{"formula": "CCCCH(O)CH ring adsorbed on Ru(10-15)", "xc": "rev-vdW-DF2", "remark": "this method missed its lab check", "formation energy relative to H2O(g), CH4(g) and H2(g) [eV]": 5.67}
{"formula": "O-site F dopant in low-density a-InGaZnO4 (4.75 g/cc)", "case": "O site originally coordinated by Ga (1.82 Å) and two In (2.15, 2.16 Å), EF at the CBM, referenced to ½F2 and ½O2", "xc": "HISS", "remark": "a learned potential made the glass; not checked against measurements; one site in one model; includes a lasting rearrangement of the glass", "defect formation energy E^f[X^q] for q = -1 [eV]": -0.40}